DFT results

| Crystal | Symmetry | System | lab value | Method | Remark | Result |
|---|---|---|---|---|---|---|
| CsRbAuP(110) | Ama2 | 12.2 Å slab | - | PBEsol | - | work function 2.0 eV |
| cadmium diarsenide | I4122 | point defect Li_As, 1 in every 16 substituted | undoped CdAs2 (I4122): band gap 1.0 eV (approximate value, crystalline) | HSE06 | - | calculated widest gap near the Fermi level 0.726 eV; calculated gap between filled and empty levels 0.726 eV |
| Ba2CP2Br2 | C2/m | - | - | PBEsol | - | formation energy -1.1 eV/atom |
| CrVO4-type PVO4 | - | neutral point defect v_V, 36-atom supercell | - | r²SCAN | not the ground state | calculated widest gap near the Fermi level 0.339 eV; calculated gap between filled and empty levels 0.205 eV |
| alpha-quartz GeO2 | P3121 | - | formation enthalpy -551 kJ/mol (hexagonal, 298 K) | MACE-MPA-0 (machine-learned potential) | - | formation energy -1.8 eV/atom |
| RuPt2CuAl8 | P422 | point defect Co_Pt (next to 8 Al and 2 Cu), 1 in every 8 substituted | - | r²SCAN | - | lattice constant a 5.990 Å; lattice constant c 5.460 Å; mean distance from the doped site to its 10 nearest neighbours 2.530 Å; change in volume per atom 3.618 % |
| HfTa2Nb2C5(001) | C2/m | 10.0 Å slab | - | HSE06 | doubtful: it includes the strain energy of another functional's geometry | surface energy 2.7 J/m2 |
| MgZn2 | C2/c | (001) surface, 12.1 Å film | - | r²SCAN | - | surface energy 0.5 J/m2 |
| Ba2ZnNSb | P21/m | - | - | MACE-MPA-0 (machine-learned potential) | - | formation energy -0.7 eV/atom |
| Li2MgZrS4 | P2/m | - | - | PET-MAD-S 1.6 (machine-learned potential) | - | shear modulus (Hill average) 36.84 GPa; Young's modulus (Hill average) 90.39 GPa; highest zone-centre vibration of the computed cell 361.3 cm⁻¹; Poisson's ratio (Hill average) 0.227; longitudinal speed of sound in a polycrystal 5.907 km/s; transverse speed of sound in a polycrystal 3.511 km/s |
| Ca2RhF8 | C2/m | - | - | r²SCAN | - | magnetic moment 0.1 μB/atom |
| LaI3 | Cmcm | - | - | HISS | - | calculated smallest direct gap 3.208 eV |
| MgSe2 | C2/m | (001) surface, 9.7 Å film | - | MS0 | doubtful | surface energy 0.4 J/m2 |
| Mn4FePtNi4 | P4/m | (110) surface, 18.8 Å film | - | r²SCAN | - | density of states within about 0.2 eV of the Fermi level 0.390 states/eV per atom; spin polarisation near the Fermi level -27.49 %; largest spin moment on one atom 4.203 μB |
| Sn2GeSe3(11-20) | P3m1 | 4.1 Å slab | - | PBEsol | - | electron affinity 3.7 eV |
| Ca5Mg4Al | P4/mmm | neutral Al vacancy, 40-atom cell, from the pure elements | - | PBEsol | - | formation energy 0.8 eV |
| Ti5MoCu2 | I4/mmm | neutral point defect V_Cu, 32-atom supercell | - | r²SCAN | - | density of states within about 0.4 eV of the Fermi level 1.273 states/eV per atom |
| V5W4 | P-3m1 | point defect Mo_W (next to 8 V), 1 in every 16 substituted | - | HSE06 | - | substitution energy -0.1 eV |
| ordered In0.5Al0.5S | C2/m | point defect Cl_S (2-fold site), 1 in every 16 substituted | - | HSE06 | - | density of states within about 0.4 eV of the Fermi level 0.050 states/eV per atom |
| YAgSSe | R-3m | point defect P_S, 1 in every 8 substituted | - | r2SCAN+D3(BJ)-ATM | - | net spin moment of the cell 1 μB; largest spin moment on one atom 0.404 μB |
| Y2ZnIn(110) | Fm-3m | 5.1 Å slab | - | r²SCAN | - | surface energy 1.1 J/m2 |
| InGa4PAs4 | Imm2 | (010) surface, 8.1 Å film | - | MACE-MPA-0 (machine-learned potential) | - | surface energy 0.5 J/m2 |
| W2VReS8 | Imm2 | - | - | rVV10 | - | volume 18 Å³/atom |
| Cd3SnS4 | P4/mmm | neutral point defect V_S (next to 5 Cd and 1 Sn), 32-atom supercell | - | HSE06 | - | density of states within about 0.4 eV of the Fermi level 0.099 states/eV per atom |
| Nb4GaS8 | F-43m | neutral point defect V_Nb, vs. pure elements, 26 atoms/cell | - | r²SCAN | doubtful: it includes the strain energy of another functional's geometry | formation energy 3.7 eV |
| ordered Ga0.5Al0.5P0.5Sb0.5 | P3m1 | neutral point defect Sb_P (site 1 of 3), 48-atom supercell | - | HSE06 | - | calculated widest gap near the Fermi level 0.356 eV; calculated gap between filled and empty levels 0.356 eV |
| niobium hemicarbide | Pbcn | point defect Cr_Nb, 1 in every 16 substituted | - | r²SCAN | - | density of states within about 0.4 eV of the Fermi level 0.457 states/eV per atom |
| fergusonite lutetium orthotantalate | C2/c | point defect Ru_Lu, 1 in every 4 substituted | - | PBEsol | doubtful | calculated widest gap near the Fermi level 1.234 eV |
| monoclinic Cu2GeS3 | Cc | - | formation enthalpy -213.7 kJ/mol (298 K, EMF) | PBEsol+D3(BJ) | doubtful: it includes the strain energy of another functional's geometry | formation energy -0.4 eV/atom |
| AgCd2GaTe4 | I-42m | Ge substituting for Ga, 1 in 4 | - | optB88-vdW | doubtful: it includes the strain energy of another functional's geometry | substitution energy 1.2 eV |
| Hf2Nb2C3 | P-1 | neutral point defect Hf_i, 35-atom supercell | - | HSE06 | - | density of states within about 0.4 eV of the Fermi level 0.265 states/eV per atom |
| Ca2MnNi3As4 | C222 | - | - | PBEsol+DMFT | - | largest lasting moment of a d shell in the paramagnet 3.148 μB; largest instantaneous moment of a d shell 3.377 μB |